Calculated properties

Compound  Case  Theory  c-axis lattice parameter [angstrom]  Mass per unit volume [g/cc]  Nearest-neighbor distance averaged over all atoms [angstrom]  Shortest Ag–neighbor distance in the first coordination shell [angstrom]  Distance from Ag to its farthest first-shell neighbor [angstrom]  Average strain perpendicular to the loading direction [%]
kesterite ZnAg2SiSe4  uniaxial strain ∥ [100]: -1%  PBE  11.09  5.226  2.428  2.648  2.692  0.406